Computed values

FeO6PuTl in #163 was studied in DFT-r2SCAN, where its mn* parallel to the (001) plane equals 4.6 m_e and its me* along c equals 12 m_e.
BaF11Hf2Li in #87 was studied in DFT-r2SCAN, where its mn* parallel to the (001) plane equals 8.0 m_e and its me* along c equals 21 m_e.
Within DFT-r2SCAN, Eu2Re6S11 in #167 is found to have a mn* parallel to the (001) plane of 4.2 m_e and a me* along c of 3.7 m_e.
As2KPa in #166 was studied in r2SCAN+rVV10, where its mn* parallel to the (001) plane equals 11 m_e and its me* along c equals 3.9 m_e.
Within r2SCAN+rVV10, BiCa4OSb in #107 is found to have a mn* parallel to the (001) plane of 0.19 m_e and a me* along c of 1.1 m_e.
CsS5TaV in #2 was studied in r2SCAN+rVV10, where its electron mass parallel to the a-axis equals 1.2 m_e, its me* at 23° from b equals 9.1 m_e and its conduction-band effective mass at 14° from the normal to the (001) plane equals 20 m_e.
Within r2SCAN+U, CrFe2Mn3O24P6 in #1 is found to have an electron effective mass along a direction 15° from [110] of 0.87 m_e and an electron effective mass along a direction 17° from [1−10] of 1.0 m_e.
Br6InSnTm in #149 was studied in r2SCAN+rVV10, where its mn* parallel to the (001) plane equals 1.4 m_e and its me* along c equals 0.98 m_e.
AgAlCdF6 in #163 was studied in DFT-r2SCAN, where its mn* parallel to the (001) plane equals 0.51 m_e and its me* along c equals 0.60 m_e.
O4PaRb3 in #13 was studied in DFT-r2SCAN, where its me* along c equals 5.3 m_e, its me* (⊥ bc) equals 26 m_e and its electron effective mass me* along the b direction equals 47 m_e.
Within DFT-r2SCAN, HoErO2Se in P21/m is found to have an effective electron mass at 16° to the c direction of 0.50 m_e, an electron effective mass me* along the b direction of 0.96 m_e and a CB effective mass me* at 16° from the a* direction of 1.2 m_e.
NaScZrO4 in Pmc21 was studied in DFT-r2SCAN, where its electron mass parallel to the a-axis equals 0.73 m_e, its me* along c equals 12 m_e and its electron effective mass me* along the b direction equals 46 m_e.
Within r2SCAN+rVV10, Bi4LaPaSr2 in #10 is found to have an electron effective mass me* along the b direction of 3.1 m_e, an electron effective mass along a direction 6° from [101] of 5.5 m_e and an electron effective mass along a direction 6° from [10−1] of 27 m_e.
Ag3C2O8 in #14 was studied in DFT-r2SCAN, where its electron effective mass me* along the b direction equals 2.2 m_e, its CB effective mass me* at 9° from the a* direction equals 14 m_e and its effective electron mass at 9° to the c direction equals 30 m_e.
Within r2SCAN+rVV10, C10H6Cu3N16O4 in #14 is found to have an electron mass parallel to the a-axis of 27 m_e.
Na3Er2SbTe6 in C2/m was studied in r2SCAN+rVV10, where its electron effective mass along a direction 13° from [101] equals 0.80 m_e, its electron effective mass along a direction 11° from [10−1] equals 1.0 m_e and its electron effective mass me* along the b direction equals 1.2 m_e.
Within r2SCAN+U, MnAlGeO5 in Pnnm is found to have a me* along c of 1.3 m_e, an electron effective mass me* along the b direction of 16 m_e and an electron mass parallel to the a-axis of 17 m_e.
Within r2SCAN+rVV10, ordered Cd0.5Zn0.5Te in #122 is found to have a mn* parallel to the (001) plane of 0.11 m_e and a me* along c of 0.11 m_e.
La5O15Ti4 in #14 was studied in r2SCAN+U, where its electron effective mass me* along the b direction equals 4.0 m_e and its electron mass parallel to the a-axis equals 6.0 m_e.
CoO10P2Ti2 in #14 was studied in r2SCAN+U, where its electron effective mass me* along the b direction equals 4.5 m_e, its CB effective mass me* at 29° from the a* direction equals 7.0 m_e and its effective electron mass at 29° to the c direction equals 21 m_e.
Within r2SCAN+U+rVV10, Br9CaMn2Rb3 in #164 is found to have a mn* parallel to the (001) plane of 0.80 m_e and a me* along c of 0.85 m_e.
Within DFT-r2SCAN, NaNpO(PO4) in C2/c is found to have an effective electron mass at 2° to the c direction of 1.6 m_e, an electron effective mass me* along the b direction of 30 m_e and a CB effective mass me* at 2° from the a* direction of 39 m_e.
B2Fe3O6 in #58 was studied in r2SCAN+U, where its electron effective mass me* along the b direction equals 0.76 m_e, its electron mass parallel to the a-axis equals 2.0 m_e and its me* along c equals 2.0 m_e.
Within r2SCAN+rVV10, CeCs2P2S7 in #5 is found to have an electron effective mass me* along the b direction of 11 m_e.